First-principles data

Task: estimate the r2SCAN+D4 result for Pt3Te (space group I4/mmm).
Answer: density 15.31 g/cm³, energy above competing phases 76 meV/atom and states at Fermi level 0.80 per eV per atom

Q: What does r²SCAN give for trigonal Mg3MnNi5 (space group P-3m1)?
A: The bulk modulus is 122 GPa.

Q: What does DD-RSH-CAM with spin-orbit coupling give for hexagonal YNb3O6 (space group P6_322)?
A: The theoretical band gap is 2.32 eV.

Task: estimate the r2SCANh result for KBa14Bi6In6IO42 (space group R-3).
Answer: volume 15.2 Å³/atom

Q: What does r²SCAN give for orthorhombic V2TeO7 (001) (space group P2_12_12_1)?
A: The surface energy is 0.28 J/m2.

Task: estimate the r²SCAN result for rhombohedral Cu6Ge (02-21) (space group R-3m).
Answer: surface energy 1.51 J/m2

Q: What does r²SCAN give for tetragonal Pd5GeTe2 (001) (space group I4/mmm)?
A: The surface energy is 0.19 J/m2.

Q: What does r²SCAN give for monoclinic AgAuAl2O4 (11-1) (space group P2/m)?
A: The surface energy is 0.99 J/m2.

Task: estimate the r²SCAN result for cubic Cu3AuAl (space group P2_13).
Answer: formation energy -0.14 eV/atom

Task: estimate the r2SCAN+rVV10 result for AgCdBeAlS4 (space group I-4).
Answer: shear modulus 27 GPa and Young's modulus 72 GPa

Task: estimate the r²SCAN result for tetragonal KTi4SiO2Te2 (space group P4/mmm).
Answer: shear modulus 31 GPa and Young's modulus 81 GPa

Task: estimate the r²SCAN result for the (110) surface of Cs2NaBiO3 (space group P213).
Answer: ionization energy 3.80 eV